- MgCN2 (space group R-3m), +2.4% biaxial strain in the (0001) plane: r2SCAN hole mass (harmonic mean over directions) 1.212 m_e, energy relative to the unstrained cell 6.433 meV/atom, mean in-plane stress, positive in tension 4.123 GPa
- SiO2 (space group I41/amd): rigid-ion Morse (force field) (remark: doubtful: it relaxed to a cell whose proportions differ from the given one's by over 8%) energy relative to the rutile structure 12.84 meV/atom